| crystal | symmetry | case | functional | result |
|---|---|---|---|---|
| intermetallic NbRu₂Al | P4/mmm, #123 | +4.5% shear strain between [110] and [001] | PET-OMAD-S (machine-learned potential) | energy relative to the unstrained cell 9.605 meV/atom; shear stress 4.779 GPa |
| TiSi₃C₄ | P4̄m2, #115 | +1.2% uniaxial strain along [001] | PBEsol | energy relative to the unstrained cell 1.277 meV/atom; uniaxial stress, positive in tension 3.235 GPa |
| ordered Ga₀.₂₅Al₀.₇₅ | C2/m, #12 | +3% biaxial strain in the (001) plane | PET-OMAD-S (machine-learned potential) | energy relative to the unstrained cell 8.420 meV/atom; mean in-plane stress, positive in tension 2.516 GPa |
| cobalt(IV) oxide | - | free-standing 2D crystal, +0.8% uniaxial strain in its plane, at right angles to a shortest lattice vector | PET-OMat-S (machine-learned potential) | energy relative to the unstrained cell 0.631 meV/atom; uniaxial stress, positive in tension 1.034 N/m |
| NaMgAs (sodium magnesium arsenide) | P4/nmm, #129 | -0.75% uniaxial strain along [001] | PBE | energy relative to the unstrained cell 0.280 meV/atom; uniaxial stress, positive in tension -0.410 GPa |
| ordered W₀.₅Mo₀.₅S₁.₅Te₀.₅ | P3m1, #156 | +0.8% biaxial strain in the (0001) plane | PBE+D3(BJ) | energy relative to the unstrained cell 1.766 meV/atom; mean in-plane stress, positive in tension 1.989 GPa |
| PtPdNi2Si4 | Pm | -1.2% biaxial strain in the (010) plane | PET-OMat-S (machine-learned potential) | energy relative to the unstrained cell 1.924 meV/atom; mean in-plane stress, positive in tension -1.848 GPa |
| rock-salt AgCl | Fm-3m | +3% biaxial strain in the (110) plane | RPBE | energy relative to the unstrained cell 4.427 meV/atom; mean in-plane stress, positive in tension 0.885 GPa |
| BaPbTi₂O₆ (barium lead titanium oxide) | Imm2, #44 | -1.5% biaxial strain in the (001) plane, other dimensions held | r2SCAN | energy relative to the unstrained cell 6.829 meV/atom; mean in-plane stress, positive in tension -5.927 GPa |
| HfVO₄ (hafnium vanadium oxide) | P2₁/c, #14 | +1.6% uniaxial strain along [010], other dimensions held | MACE-MPA-0 (machine-learned potential) | energy relative to the unstrained cell 2.471 meV/atom; uniaxial stress, positive in tension 4.251 GPa |
| alpha-lithium iodate | - | +3% uniaxial strain along [0001] | PET-OMat-S+D3(BJ) (machine-learned potential) | energy relative to the unstrained cell 1.885 meV/atom; uniaxial stress, positive in tension 1.578 GPa |
| In₄Ga₂P₅As | Pm, #6 | -1% biaxial strain in the (100) plane | PBE | energy relative to the unstrained cell 1.550 meV/atom; mean in-plane stress, positive in tension -0.970 GPa |
| Sn₂GeSe₃ | P3̄m1, #164 | +3% shear strain between [11-20] and [0001] | RPBE | energy relative to the unstrained cell 3.307 meV/atom; shear stress 1.263 GPa |
| monoclinic strontium zinc tungstate | - | +0.75% uniaxial strain along [010] | PBEsol | energy relative to the unstrained cell 0.293 meV/atom; uniaxial stress, positive in tension 1.110 GPa |
| ordered Ga₀.₇₅Al₀.₂₅P₀.₂₅As₀.₇₅ | Amm2, #38 | -0.8% uniaxial strain along [010] | GFN1-xTB (tight binding) | energy relative to the unstrained cell 0.356 meV/atom; uniaxial stress, positive in tension -0.687 GPa |
| zirconium orthogermanate | Cmmm, #65 | +3% uniaxial strain along [100] | rigid-ion Morse (force field) | energy relative to the unstrained cell 10.37 meV/atom; uniaxial stress, positive in tension 9.850 GPa |
| Sr₂HgB₂O₆ | R3̄m, #166 | -1% biaxial strain in the (0001) plane | PBE | energy relative to the unstrained cell 1.958 meV/atom; mean in-plane stress, positive in tension -2.316 GPa |
| double perovskite Ba₂CaOsO₆ | - | +2.25% biaxial strain in the (111) plane, other dimensions held | PET-OMat-S (machine-learned potential) | energy relative to the unstrained cell 11.04 meV/atom; mean in-plane stress, positive in tension 4.895 GPa |
| ordered Cd₀.₅Zn₀.₅O | P4̄m2, #115 | +1% biaxial strain in the (100) plane, other dimensions held | PBE | energy relative to the unstrained cell 1.964 meV/atom; mean in-plane stress, positive in tension 2.360 GPa |
| intermetallic Mo₂Pt₃Pd | Pmm2, #25 | +2% biaxial strain in the (001) plane | PET-MAD-S 1.6 (machine-learned potential) | energy relative to the unstrained cell 16.92 meV/atom; mean in-plane stress, positive in tension 8.716 GPa |
| GeSi3O8 | P3 | +1% biaxial strain in the (10-10) plane | PET-OMat-S (machine-learned potential) | energy relative to the unstrained cell 1.159 meV/atom; mean in-plane stress, positive in tension 2.304 GPa |
| Ti8Al4CN3 | P-3m1 | +1.5% biaxial strain in the (10-10) plane, other dimensions held | PET-OMat-S (machine-learned potential) | energy relative to the unstrained cell 6.571 meV/atom; mean in-plane stress, positive in tension 5.003 GPa |
| Sn4Ge3Si5 | Cm | +1% biaxial strain in the (010) plane | PET-OMAD-S (machine-learned potential) | energy relative to the unstrained cell 1.872 meV/atom; mean in-plane stress, positive in tension 1.065 GPa |
| ordered PbS₀.₅Se₀.₅ | - | free-standing 2D crystal, +1% uniaxial strain along a shortest lattice vector | MACE-MPA-0 (machine-learned potential) | energy relative to the unstrained cell 0.408 meV/atom; uniaxial stress, positive in tension 0.276 N/m |